Computed values

crystal, space group, system, functional, remark, result
SiH2Cl adsorbed on W(110), -, -, rev-vdW-DF2, "some starts fell apart, so it may be short-lived", shortest bond from adsorbate Si to surface W 2.49 Å; shortest bond from adsorbate H to surface W 1.83 Å; longest Si-H bond length within the adsorbate 1.78 Å; Si-Cl bond length within the adsorbate 2.07 Å
Cu(111) (clean surface), -, "(cyclopentadienyl)tris(dimethylamido)hafnium adsorbed on a full inhibitor layer of iodoethane (bound by EtI → C2H5* + I*; 2.7 per nm²), lateral cell area: 1.48 nm²", transition-state theory on rev-vdW-DF2//r2SCAN+rVV10, not checked against measurements; with estimated vibrations, log10 of the rate constant of molecular desorption in s⁻¹ (150 °C) 12.1
a-Al2O3 (7.2 OH nm⁻²) with adsorbed Mo(C6H6) formed from Mo(C6H6)2 by release of C6H6, -, "reaction Mo(C6H6)* + H2 → Mo(H2)* + C6H6 (with the co-reactant's H-H bond parted), lateral cell area: 1.11 nm²", rev-vdW-DF2//r2SCAN+rVV10, not checked against measurements; a higher saddle may lie on the way; a lower path may exist; a spin crossing wasn't calculated; one patch of a glass that a learned potential made; the precursor's own reaction is doubtful; the products lie above the transition state; the slab has a lower form, activation barrier (from the adsorbed state) 0.60 eV; transition-state energy (relative to the separated reactants) 0.30 eV
gaseous HfMe, -, name: methylhafnium, binary-encounter-Bethe (BEB) theory on Hartree-Fock orbitals with an ωB97M-V threshold, not checked against measurements; its ionization threshold is unsure; Hartree-Fock's electronic state may differ from DFT's, total electron-impact ionization cross section at 50 eV 9.62 Å²; total electron-impact ionization cross section at 70 eV 9.42 Å²; total electron-impact ionization cross section at 100 eV 8.66 Å²; total electron-impact ionization cross section at 200 eV 6.43 Å²; total electron-impact ionization cross section at 500 eV 3.62 Å²; total electron-impact ionization cross section at 1000 eV 2.16 Å²
gas-phase RhCl3 + SiH3 abstraction product complex before separation into RhCl2 and SiH3Cl, -, spin multiplicity 2, r2SCAN-D4//ωB97X-D3(BJ), not checked against measurements; a ground state's spin is unsure, enthalpy at 298 K relative to the separated reactants -309.7 kJ/mol
one nickel atom incorporated on the iridium sublattice of IrAl at 4.4 Å below the Al/Ir-terminated (110) face, -, -, RPBE on rescaled rev-vdW-DF2 geometries, the same calculation in rev-vdW-DF2 missed its lab check on pure metals, "substitution energy (Ni taken from ferromagnetic solid Ni, Ir returned to solid Ir) 0.73 eV"
the gas-phase dissociative ionization e⁻ + RhCp(C2H4) → Rh(C2H4)⁺ + Cp + 2 e⁻, -, -, ωB97M-V//ωB97X-D3(BJ), not checked against measurements, thermochemical threshold energy at 0 K 10.15 eV
monoclinic HfO2, P21/c, "Al on Hf's site next to interstitial H, net spin 1 μB at charge +1 and 0 μB at charge 0", HSE06 hybrid DFT, the same atoms are lower as another defect; the host also self-traps holes; such energies were too low in their lab check, vertical photoionization energy (hole release from charge +1) 1.75 eV
α-cristobalite SiO2(101) with 4.9 single silanols per nm², -, "adsorbed product of the step O-ZrCl3* + NH3 → O-ZrCl2(NH2)* + HCl (earlier: ZrCl4 binds at O-H and loses Cl as HCl), coverage 0.61 per nm²", r2SCAN on r2SCAN+rVV10 geometries, the product may have lower forms, shift of the vacuum level by the adsorbate (relative to the adsorbate-free surface) 0.16 eV
Si(100)-(2×1)-H phase with all dimers doubly occupied as H–Si–Si–H, -, "band of the Mo-Cl stretch of Cl bonded to Mo (mixed with the skeletal bend at Mo bonded to Cl, two O and Si; one mode per cell) at the reacting site after the step Si-H* + MoO2Cl2 → Si-MoO2Cl* + HCl, lateral cell size 1.2 nm²", rev-vdW-DF2, the product may have lower forms, harmonic wavenumber 424 cm-1
amorphous phase of In-Ga-Zn-O with 5:1:3 cation stoichiometry, -, "O atom (bonded to 2 In and 1 Ga; 2.92 Å from the defect) at an O vacancy holding two H (charge 0; as two H on metals; the missing O was bonded to 3 In and 1 Zn; nearest metals In at 1.9 Å, In at 2.5 Å, In at 2.5 Å, Zn at 2.6 Å and In at 3.6 Å)", HSE06 on r2SCAN geometries, such values missed their lab check; a learned potential made the glass, quadrupole coupling C_Q of ¹⁷O 5.00 MHz
InGaZnO4:Ta (R3m) at a doping concentration of 7.7×10²⁰ cm⁻³ (6.25% of Ga replaced), -, "crystalline, Ga and Zn in distinct layers, ordered neutral dopants, lattice constants fixed at pristine r2SCAN values, SOC neglected", TASK on r2SCAN geometries, not checked against measurements, "dopant scattering potential for electrons (rms matrix element times cell volume, between states 0.60 Å⁻¹ apart and 1.09 eV from the band edge) 28 eV Å³"
amorphous Si3N4 with surface densities of 4.3 NH2 and 4.3 NH per nm², -, "MoCl5 adsorbed, 1.16 nm² slab cell, gas phase at 10 Pa", transition-state theory on rev-vdW-DF2//r2SCAN+rVV10, not checked against measurements; includes a surface proton's move; one patch of a glass that a learned potential made; the slab has a lower form, "log10 of the equilibrium fractional coverage by the intact molecule, ignoring reactions (250 °C) 0.0"
"bare WC(0001), ending in W", -, "H2 adsorbed, lateral cell area: 0.88 nm²", transition-state theory on rev-vdW-DF2//r2SCAN+rVV10, not checked against measurements, Arrhenius activation energy of molecular desorption (250 °C) 0.37 eV; log10 of the rate constant of molecular desorption in s⁻¹ (150 °C) 10.1; log10 of the rate constant of molecular desorption in s⁻¹ (250 °C) 11.0; log10 of the rate constant of molecular desorption in s⁻¹ (350 °C) 11.5; log10 of the rate constant of molecular desorption in s⁻¹ (450 °C) 11.9
reduced-density amorphous InGaZnO4 (ρ = 4.75 g cm⁻³), -, "Zn atom (bonded to 4 O; 3.80 Å from the defect) at interstitial H (charge -1; as H on metal; nearest metals In at 1.7 Å, Zn at 3.2 Å, Ga at 3.4 Å, Ga at 3.7 Å and Zn at 3.8 Å)", LAK on r2SCAN geometries, "such values missed their lab check; a learned potential made the glass; usually not the lowest form at this charge; the sign means little, as η is near 1", quadrupole coupling C_Q of ⁶⁷Zn -18.0 MHz
epsilon-Ti2N, P4_2/mnm, -, r2SCAN + Boltzmann transport with electron-phonon scattering, this method missed its lab check, "phonon-limited resistivity at 295 K (along a) 37.2 μΩ cm; phonon-limited resistivity at 295 K (along c) 13.0 μΩ cm; phonon-limited resistivity at 295 K (from the conductivity's mean over directions) 23.0 μΩ cm; electron mean free path at 295 K, as ρλ over the phonon-limited resistivity 5.56 nm"
polar orthorhombic (Pca21) Hf0.5Zr0.5O2 with La on 6.25% of the cation sites and compensating vacancies on 1.56% of the O sites, -, "(001) layer strained biaxially by +1%, random alloy modelled by a single Hf15Zr15La2O63 SQS, no domain walls, long axis as 1 and polarization direction as 3, fluorite taken as the nonpolar reference", DFT (PBEsol), not checked against measurements, "piezoelectric constant d33,f of a clamped film (along its normal) -5.26 pm/V"
"H-capped germanium (100)-(2×1) surface, one H on each atom of the dimers", -, "reaction Ge-H* + PCl3 → Ge-Cl* + PHCl2, 1.28 nm² slab cell, gas phase at 10 Pa", transition-state theory on rev-vdW-DF2//r2SCAN+rVV10, this method missed its lab check on sticking probabilities, Arrhenius activation energy of the reaction from the adsorbed state (250 °C) 0.96 eV; log10 of the rate constant of the reaction from the adsorbed state in s⁻¹ (250 °C) 3.5; log10 of the reverse rate constant in s⁻¹ (250 °C) -0.9; log10 of the reaction probability per collision (250 °C) -10.9
CH2C(C)O adsorbed on Ru(0001), -, -, r2SCAN+rVV10//rev-vdW-DF2, the same calculation in rev-vdW-DF2 missed its lab check, "formation energy (against CH4(g), H2O(g) and H2(g)) 3.40 eV"
amorphous phase of In-Ga-Zn-O with 2:1:1 cation stoichiometry, -, "O atom (neighbours Zn at 2.05 Å (which has 4 O), In at 2.08 Å (5 O), In at 2.20 Å (5 O), In at 2.36 Å (6 O); 2.45 Å from the defect) at interstitial H (charge 0; as H on metal; nearest metals Zn at 1.7 Å, In at 2.1 Å, Zn at 2.6 Å, In at 2.8 Å and In at 3.0 Å)", HSE06 on r2SCAN geometries, a learned potential made the glass; the structure isn't a minimum in HSE06; this form is never the stable one in HSE06, isotropic ¹⁷O hyperfine coupling -30.7 MHz; principal ¹⁷O hyperfine value (smallest in size) -1.6 MHz; principal ¹⁷O hyperfine value (middle in size) -1.9 MHz; principal ¹⁷O hyperfine value (largest in size) -88.6 MHz
4H-SiC, P63mc, "O on C's site next to a vacancy of C, 4H polytype, charge -1, spin 1/2, on the hexagonal site of C and the quasi-cubic site of C, about Cs symmetry, nucleus: C with 4 Si at 1.86 to 1.93 Å, 3.91 Å from the atom with the most spin", DD-PBE0 on HSE06 geometries, -, isotropic ¹³C hyperfine coupling a 14.5 MHz; axial ¹³C hyperfine coupling b (A∥ = a + 2b) -0.15 MHz; net spin on the atom (in its Voronoi cell) 0.003 electrons
t-phase Hf0.5Zr0.5O2 (P42/nmc) with 3.12% Ca (cation-site basis) and 1.56% compensating O vacancies (O-site basis), -, "on a (111) polar-phase template at 0% epitaxial strain, in its own energetically favored orientation, one Zr16Hf15CaO63 quasirandom configuration", r2SCAN meta-GGA, the same calculation in r2SCAN+rVV10 missed its lab check, energy relative to the polar Pca21 film 40.2 meV per formula unit
V_O near the a-Al2O3/a-InGaZnO4 interface, -, "d = 5.1 Å from interface 2 into a-Al2O3, local coordination 3 × Al", TASK, one site in one model; shallow levels aren't counted; includes a wider rearrangement of the stack; a lower structure may be missing, stable charge across the gap of amorphous InGaZnO4 2 e
aqueous species NbO(O2)2(OH)²⁻, -, "roughly pentagonal pyramidal, singlet, ligand bound by 4 O; ligand, in any protonation state: peroxide", B3LYP-D4/C-PCM with no outer waters, -, highest harmonic wavenumber 3803 cm-1